Computed values

| Formula | Symmetry | Case | Functional | Remark | Result |
|---|---|---|---|---|---|
| clean (110) surface of molybdenum | - | surface Mo atom (bonded to 10 Mo, and to Cl and Si of the adsorbate; 0.2 Å above the adsorbate-free surface's top heavy atom; one of 2 alike) beside reacted Si(nPr)Cl3 (split into C3H7Si (on Mo) and 3 × Cl (on Mo)), surface concentration Γ = 0.89 nm⁻² | r²SCAN+rVV10 | other products may be lower | shortest bond length Mo-Mo 2.66 Å; longest bond length Mo-Mo 3.24 Å; bond length Mo-Cl (to the adsorbate) 2.52 Å; bond length Mo-Si (to the adsorbate) 2.67 Å |
| substrate-free ZrO₂ film 8 cation layers thick, cut parallel to the (112) plane of the tetragonal P42/nmc crystal | - | orientation given for a 3.6 × 3.6 × 5.2 Å bulk cell, each surface carrying 1 adsorbed NH₃ per 37 Å² | r²SCAN on r²SCAN+rVV10 geometries | not checked against measurements; it may have no barrier to the lower form; only metastable | surface energy (mean of both faces, relative to the crystal and free NH3 at 0 K) 1.05 J/m²; energy relative to the bulk monoclinic (P21/c) phase and free NH3 at 0 K 381.6 meV per cation; energy change from the bare film (per NH3 taken up, negative if favorable) -1.537 eV |
| gas-phase reaction GeH3Me → GeH3 + Me | - | - | ωB97M-V//PBE0-D3(BJ) | - | bond dissociation enthalpy at 298 K 325.5 kJ/mol; Gibbs energy of reaction at 298 K and 1 bar 279 kJ/mol; Gibbs energy of reaction at 500 K and 1 bar 247 kJ/mol; Gibbs energy of reaction at 700 K and 1 bar 216 kJ/mol |
| zincblende boron phosphide | #216 | point defect Hf_B, net charge +1, off-centre Hf in the optimised geometry | HSE06 (partly with r²SCAN force constants) + T-matrix | not checked against measurements; from a small supercell, whose images affect the defect strongly | resonant phonon-scattering frequency 2.8 THz |
| substitutional Sc_Hf defect at the (100) 180° domain wall of Pca2_1 HfO₂ | - | with the tetragonal pattern reversed and the polar layers in register, charge -1, defect at (0, 0, 0) of the non-polar parent's cell, one defect per 51 Å² of wall, wall moving with oxygen crossing the cation plane | r²SCAN on r²SCAN+rVV10 geometries | not checked against measurements; uncorrected for its images' field, which can attract the wall | barrier for the wall to step through the defect (easier direction) 0.049 eV; barrier for the wall to step through the defect (harder direction) 0.206 eV; highest overall climb for the wall to pass the defect (easier direction) 0.200 eV; highest overall climb for the wall to pass the defect (harder direction) 0.206 eV |
| wurtzite GaN co-doped with Zn (12.5% of cation sites) and Ti (12.5% of cation sites) | - | relaxed lattice parameters and positions (zero stress), one Ga₃₆Zn₆Ti₆N₄₈ SQS, no configurational averaging | HSE06 hybrid DFT | this method missed its lab check | theoretical band gap (counting any defect levels) 2.53 eV |
| the gas-phase dissociation InBr3⁺ → InBr2 + Br⁺ | - | - | ωB97M-V//ωB97X-D3(BJ) | not checked against measurements | dissociation energy at 0 K 4.63 eV |
| amorphous Ga₂O₃ | - | Ga atom (bonded to 4 O; 3.90 Å from the defect) at an O vacancy holding one H (charge -1; as H on metal; the missing O was bonded to 3 Ga; nearest metals Ga at 1.6 Å, Ga at 1.6 Å, Ga at 2.1 Å, Ga at 3.3 Å and Ga at 3.4 Å) | r2SCAN meta-GGA | not checked against measurements; a learned potential made the glass; metals trap two of the electrons, and in HSE06 such forms are almost never as stable as charge +1; without the cell's charged background, about 0.2 eV higher per unit of positive charge; with the core hole its sign may differ | initial-state Ga 1s binding-energy shift (relative to its element's mean in the defect-free film) 0.30 eV; initial-state Ga 1s binding-energy shift (relative to the same atom without the defect) -0.16 eV |
| gas-phase reaction CoI(CO)4 → CoI(CO)3 + CO | - | - | a collision-limit estimate on r²SCAN-D4//PBE0-D3(BJ) | not checked against measurements; a ground state's spin is unsure | log10 of an upper bound on the high-pressure rate constant in s⁻¹ (200 °C) 9.2; log10 of an upper bound on the high-pressure rate constant in s⁻¹ (300 °C) 10.9; log10 of an upper bound on the high-pressure rate constant in s⁻¹ (400 °C) 12.1 |
| monoclinic IGZO | #10 | point defect N_O, ordered-cation cell, O site, neighbours 2 Ga + 2 Zn, d_avg = 1.99 Å, M = 2 μB (q = +1), M = 1 μB (q = 0), metastable at q = 0 | HSE06 hybrid DFT | one charge is never the lowest (negative U) | transition level above valence band (+1/0) 0.79 eV; transition level below conduction band (+1/0) 2.23 eV |
| F-covered amorphous HfO₂ (6.7 F atoms/nm²) | - | ligand transfer F* + Si(CH3)3(NMe2) → NMe2* + SiF(CH3)3, which hands NMe2 to a top Hf atom (originally bonded to 5 F and 1 O), in-plane supercell area: 1.19 nm2 | rev-vdW-DF2//r²SCAN+rVV10 | not checked against measurements; one patch of a glass that a learned potential made; the product has a lower form; the surface is metastable, as it has a lower form | reaction energy (from the separated reactants to the separated products) 0.02 eV; desorption energy of the gaseous product 0.31 eV |
| CCCHO adsorbed on Ru(10-15) | - | - | rev-vdW-DF2 | - | net Bader charge on the adsorbate -1.08 e; work function change on adsorption (one adsorbate per 1.35 nm²) 0.11 eV; highest harmonic wavenumber of the adsorbate 2952 cm-1 |